| Compound | Symmetry | Case | Theory | Remark | Result |
|---|---|---|---|---|---|
| RbSnTe2 | I4/mcm, tetragonal | lattice fixed to that of KSnTe2 | optB86b-vdW | - | average DOS within approximately ±0.2 eV of the Fermi level 0.325 states/eV per atom |
| Al2Ga2InSb5 | Cm, monoclinic | atomic ordering with Cm symmetry | DFT-r2SCAN | - | ΔE_f -0.23 eV atom⁻¹ |
| MgO6P2 | P-31m, trigonal | - | DFT-r2SCAN | - | Debye temperature from elastic wave velocities 910.8 K |
| AuPd12Sn3 | P4/mmm, tetragonal | +2% strain along [001], no Poisson relaxation | DFT-r2SCAN | - | average DOS within approximately ±0.4 eV of the Fermi level 0.711 states/eV per atom; E_strain 3.937 meV per atom; uniaxial tensile stress (negative in compression) 3.882 GPa |
| MgCd2ZnTe4 | R3m | R3m order with 40% unlike pairs | DFT-HSE06 | - | theoretical energy gap 1.86 eV |
| Sn5Si3 | P-4m2 | +1.12% shear strain between [110] and [001] | DFT-r2SCAN | - | mean nearest-neighbour distance 2.621 Å; shortest Sn–neighbor distance in the first coordination shell 2.615 Å; first-shell Sn bond distance (max.) 2.786 Å |
| Cu2NiTi | P21/m, monoclinic | (001) biaxial strain, ε = +0.5% | DFT-PBEsol | - | average DOS within approximately ±0.2 eV of the Fermi level 0.681 states/eV per atom; E_strain 0.529 meV per atom; mean in-plane stress σ_∥ (positive = tensile) 1.427 GPa |
| InSbSe2 | R-3m, rhombohedral | - | DFT-PBEsol | - | volume per atom 26.1 Å^3/atom |
| CaCoCuSi2 | I-4m2 | - | RPA@PBEsol | doubtful: it includes the strain energy of another functional's geometry | ΔE_f -0.37 eV atom⁻¹ |
| MnCu4Al5 | P4/mmm | - | PBEsol+DMFT | - | max. long-lived d moment (PM state) 1.048 μB; max. instantaneous d moment 2.078 μB; m*/m_band 1.972 |
| Hf2SnTe6 | C2/m, monoclinic | lattice fixed to that of Hf2VTe6 | HSE06+D3(BJ) | - | theoretical energy gap 0.00 eV |
| CaO3Zn2 | P3m1, trigonal | - | rigid-ion Morse (force field) | - | volume per atom 13.7 Å^3/atom |